Calculations on the O–Ga complex (O_{i}–Ga_{Si}) in 4H-silicon carbide (P6_3mc, no. 186) (in its lowest form at each charge) with HSE06 (remark: not checked against measurements) yield a trap level Et − Ev (+/0) of 0.51 eV, a rate of change with pressure of ET − EV for the (+1/0) level of 2 meV/GPa and a pressure coefficient of the energy separation from the (+1/0) level up to the CBM of 0 meV/GPa.
Calculations on the C–C complex (C_{O}–C_{Al}) in sapphire (aluminum oxide) (in its lowest form at each charge) with HSE06 (remark: not checked against measurements) yield a trap level Et − Ev (0/-) of 3.52 eV, a rate of change with pressure of ET − EV for the (0/-1) level of 2 meV/GPa and a pressure coefficient of the energy separation from the (0/-1) level up to the CBM of 50 meV/GPa.
Calculations on the Ge–Ca complex (Ge_{Al}–Ca_{Al}) in wurtzite aluminum nitride (P6_3mc, no. 186) (in its lowest form at each charge) with HSE06 (remark: not checked against measurements) yield a trap level Et − Ev (+/0) of 0.68 eV, a rate of change with pressure of ET − EV for the (+1/0) level of 1 meV/GPa and a pressure coefficient of the energy separation from the (+1/0) level up to the CBM of 42 meV/GPa.
With DD-r²SCAN, we obtain for P incorporated on the O sublattice (P_{O}) in monoclinic gallium(III) oxide (on the O site with 4 Ga neighbours at a mean 2.01 Å, net spin 1 μB at charge +4 and 0 μB at charge +3) (remark: it has rearranged away from the named sites; one charge is never the lowest (negative U); the same atoms are lower as another defect; an unsure charge correction) a trap level Et − Ev (4+/3+) of 2.31 eV and a trap depth Ec − Et (4+/3+) of 3.23 eV.